DFT results

Formula, Space group, Case, Theory, Result
B6CrO18Sr6Y, "R-3, rhombohedral", "neutral v_O, site 18f at 0.04 0.16 0.39, O-rich", r2SCAN+U, net moment change 0.0 Bohr magnetons
α-alumina, -, N_O-Ga_Al, r²SCAN, (3+/2+) thermodynamic transition level above the valence band edge -0.07 eV; (2+/+) thermodynamic transition level above the valence band edge 0.14 eV; (+/0) thermodynamic transition level above the valence band edge 0.58 eV; (0/-) thermodynamic transition level above the valence band edge 2.01 eV
aluminum thiophosphate (AlPS4), "P-42c, tetragonal", S_Al, DD-RSH-CAM, (+/0) thermodynamic transition level above the valence band edge 1.30 eV; (+/0) thermodynamic transition level below the conduction band edge 3.45 eV; (0/-) thermodynamic transition level above the valence band edge 1.72 eV; (0/-) thermodynamic transition level below the conduction band edge 3.02 eV
C28H22N2O18Sm2, P-1, "H vacancy, site 2i at 0.43 0.39 0.93", r2SCAN+rVV10 with HSE06 band edges, ZPL energy for hole capture by the -1 charge state 2.99 eV; reorganisation energy λ for hole capture by a centre of charge -1 0.72 eV; mean phonon energy of the q → q + 1 hole-capture transition with q = -1 104 meV; classical energy barrier for hole capture by multiphonon emission at charge -1 1.77 eV; PL peak position for radiative hole capture by the -1 charge state 2.26 eV; emission bandwidth at 300 K for hole capture by a center of charge -1 0.66 eV